DFT results

## diamond cubic Si (Fd-3m), interstitial Sc, charge +1, spin 1, about C3v symmetry, nucleus: Sc with 10 Si at 2.50 to 2.82 Å, part of the defect and with the most spin
DD-PBE0 on HSE06 geometries results
remark: the ground state is unsure
local spin population from Voronoi analysis: 0.480 electrons

## a-HfO₂ with a surface OH coverage of 6.7 per nm², reaction FC6H4NH2 → FC6H4NH2* (which only swaps a proton with the surface), 1.19 nm² of surface per supercell
rev-vdW-DF2//r2SCAN+rVV10 results
remark: r2SCAN+rVV10 missed its lab check on barriers; a lower path may exist; one patch of a glass that a learned potential made; the saddle may be that of another motion; the step only swaps a proton, and leaves the molecule whole
reaction barrier from the adsorbed state: 1.16 eV
transition-state energy relative to the separated reactants: -0.03 eV

## gas-phase dissociative ionization e⁻ + TaCl5(NMe3) → TaCl4(NMe3) + Cl⁺ + 2 e⁻
r2SCAN-D4//ωB97X-D3(BJ) results
remark: not checked against measurements
thermochemical threshold at 0 K: 16.70 eV

## gaseous CoOBr⁺, quartet, rearranged, cation of: bromooxocobalt
ωB97X-D3(BJ) results
vibrational zero-point energy: 0.090 eV

## gas-phase reaction AsCl2I → AsCl2 + I
PBE0-D3(BJ) results
BDE_298: 190.9 kJ/mol
entropy of reaction, ΔS_rxn (T = 298 K, P = 1 bar): 126 J/(mol K)

## fcc Al Σ9[1-10](11 11 -1)/(-1-11) ATGB
DFT-r2SCAN results
shortest Al–Al interatomic distance: 2.56 Å

## low-density non-crystalline InGaZnO₄ (mass density 5.53 g/cm³), O atom (bonded to 2 In and 1 Ga; 3.34 Å from the defect) at an O vacancy holding two H (charge +2; as one H on metal and a hydroxyl; the missing O was bonded to 1 In and 2 Ga; nearest metals Ga at 1.7 Å, In at 2.2 Å, Ga at 2.5 Å, Zn at 3.0 Å and Ga at 3.5 Å)
LAK on r2SCAN geometries results
remark: such values missed their lab check; a learned potential made the glass
oxygen-17 quadrupolar coupling C_Q: 4.07 MHz

## Ta (Im-3m, no. 229), Co at a substitutional site
optB86b-vdW on r2SCAN geometries results
remark: not checked against measurements
dissolution energy of Co, referenced to bulk Co: 0.04 eV

## vacant O site in amorphous In–Zn oxide (In:Zn = 1:3), mean over samples, E_F = E_CBM, vs. ½O₂
DD-PBE0 results
remark: a learned potential made the glass; not checked against measurements
minimum formation energy among the sites for charge +2: 2.33 eV
minimum formation energy among the sites for charge 0: 2.42 eV

## gaseous WFCl⁻, quartet, anion of: chlorofluorotungsten
ωB97X-D3(BJ) results
remark: a ground state's spin is unsure
harmonic frequency 1 of 4 (lowest to highest): 44 cm⁻¹
harmonic frequency 2 of 4 (lowest to highest): 120 cm⁻¹
harmonic frequency 3 of 4 (lowest to highest): 324 cm⁻¹
harmonic frequency 4 of 4 (lowest to highest): 574 cm⁻¹

## SiCl₄ on Rh(111)
rev-vdW-DF2 results
shortest Cl-Rh distance (adsorbate Cl, surface Rh): 2.82 Å
maximum Cl–Si bond distance in the adsorbate: 2.05 Å

## cristobalite-like GeSe₂ (I-42d, no. 122), Sb on the Ge site
DD-RSH-CAM results
remark: a charge may not be stable; this method missed its lab check on levels
ZPL (e⁻ capture at q = +1): 1.44 eV
reorganisation energy λ for electron capture by a centre of charge +1: 0.64 eV
average vibrational quantum for electron capture by a centre of charge +1: 23 meV
HR factor S, lower limit (e⁻ capture, charge state +1): 27.5
classical nonradiative multiphonon (NMP) barrier for electron capture in charge state +1: 0.25 eV
peak photon energy emitted if electron capture by the +1 charge state is radiative: 0.80 eV

## Ir (Fm-3m), interstitial N at the 1/2⟨110⟩ edge dislocation, Burgers vector 1/2⟨110⟩, line along ⟨112⟩, glide plane (111), one defect per 9.4 Å of line
RPBE on PBEsol geometries results
remark: the same calculation in r2SCAN missed its lab check in other metals; the core shifts or is rebuilt, so it depends on the defects' spacing
defect–dislocation binding energy, positive for attraction: 2.06 eV

## gas-phase dissociation MnMe(CO)4 → Mn(CO)4 + CH3
ωB97M-V//ωB97X-D3(BJ) results
remark: not checked against measurements; a ground state's spin is unsure
dissociation energy at 0 K: 2.34 eV

## fcc Cu Σ33(441)/[1-10] symmetric tilt boundary
DFT-PBEsol results
remark: not checked against measurements; a lower structure may exist; may depend on the cell's size
work of separation, W_sep: 2.99 J m⁻²

## layered hexagonal Al₀.₇₅Sc₀.₂₅N, held flat, with Zr substituted on 18.8% of cation sites and 6.25% of cation sites left vacant for charge compensation, no applied stress, one SQS realization with cell contents Al₂₄Sc₁₂Zr₉N₄₈
DFT-r2SCAN results
remark: not checked against measurements
unit-cell edge length a: 3.499 Å
lattice constant c: 4.423 Å

## a-SiO₂ with a surface OH coverage of 4.1 per nm², reaction [C2H3O2]* + Ru(chd)(CO)3 → [C2H3O2]Ru(chd)(CO)2* + CO (Ru(chd)(CO)3 = tricarbonyl(1,3-cyclohexadiene)ruthenium) at a full inhibitor layer of acetic acid (bound by AcOH + OH* → C2H3O2* + H2O; 3.4 per nm²), 1.45 nm² surface unit cell, gas-phase pressure of 10 Pa
transition-state theory on rev-vdW-DF2//r2SCAN+rVV10 results
remark: not checked against measurements; from a constrained structure, not a true saddle; one patch of a glass that a learned potential made; the slab has a lower form; with estimated vibrations
common logarithm of the forward reaction rate coefficient (per second, from the adsorbed state) at 250 °C: -2.8

## V_O near the a-Al₂O₃/a-InGaZnO₄ interface, site in the amorphous InGaZnO₄ film, 5.1 Å off interface 2, bonds to 2 indium and 2 zinc
HISS results
remark: one site in one model; one charge is only metastable; the glass itself may hold the carrier; includes a wider rearrangement of the stack; not converged with the cell's size; a lower structure may be missing; the same calculation in HSE06 missed its lab check
thermodynamic charge-state transition energy (+2/+1) measured from the valence band top of amorphous InGaZnO₄: 4.04 eV

## amorphous In-Ga-Zn oxide (In:Ga:Zn = 2:1:1), Ga atom (bonded to 4 O; 2.67 Å from the defect) at an O vacancy holding one H (charge +1; as H on metal; the missing O was bonded to 2 In and 1 Ga; nearest metals In at 2.1 Å, In at 2.4 Å, Zn at 2.6 Å, Ga at 2.7 Å and Zn at 3.1 Å)
LAK on r2SCAN geometries results
remark: such values missed their lab check; a learned potential made the glass; the sign means little, as η is near 1
nuclear quadrupole coupling constant C_Q of ⁷¹Ga: -29.2 MHz

## porous carbon-doped oxide (SiCOH) with a methyl-to-silicon ratio of 2:3 (Si₂₇C₁₈O₄₅H₅₄ supercell), one H2 molecule, lowest-energy interstitial site of one cell, centre 3.04 Å from the nearest pristine host atom, shortest contact with the host H···O 2.78 Å
r2SCAN on r2SCAN+rVV10 geometries results
remark: not checked against measurements; the glass is a bond-switching model
gas insertion energy E_ins (w.r.t. the free gas, negative for binding): -0.04 eV

## trivalent germanium defect (bonded to two Ge and one O) capped with H near the (001) Ge/HfO₂ interface, in the germanium layer, 0.3 Å away from interface 2 with HfO₂, bottom (001) face
DFT-r2SCAN results
remark: one site in one model; a lower structure may be missing; not checked against measurements
hydrogen binding energy (positive when bound, relative to the free atom) for a charge-conserving reaction at q = 0: 3.05 eV
BE relative to gas-phase atomic H (E_F − E_V = 0 in Ge, positive = favorable binding): 2.90 eV
H binding energy with respect to the isolated atom, Fermi energy at the centre of the Ge band gap (positive if binding is favourable): 2.76 eV
E_b vs. free H atom (E_F = E_C of Ge, positive if bound): 2.63 eV

## originally bare rutile-type TiO₂(110) slab with 7.8 O nm⁻² removed and 2 F added in place of each, reaction O(surface) + F2(g) → 2 F(surface) + 1/2 O2(g), periodic surface cell, 1.15 nm² in area
RPBE//r2SCAN+rVV10 results
remark: not checked against measurements; a rebuilt layer, which a real surface needn't reach; sensitive to the slab's thickness
avg. reaction energy, zero to current coverage: -4.07 eV

## third transition state in the aqueous cleavage of the Si-N bond of Si(OH)3-NH2 (a cluster model of silicon nitride) by F⁻, 2 further explicit waters, etchant at 1 mol/L, associative path; at this point: H transfer
ωB97M-V/SMD//B3LYP-D4 results
Wiberg index of the scissile Si–N bond to the leaving group: 0.39
charge of the central Si in Knizia's intrinsic atomic orbital scheme: 1.87 e
IAO partial charge of the leaving nitrogen atom: -0.78 e

## splitting of adsorbed SiHI₂ into adsorbed SiHI and one iodine adatom on the silicon-terminated (10-11) plane of hexagonal MoSi₂
r2SCAN+rVV10//rev-vdW-DF2 results
remark: not checked against measurements; the surface itself rearranges; an adsorbate has partly split
energy change of the surface reaction, each species adsorbed on its own: -0.70 eV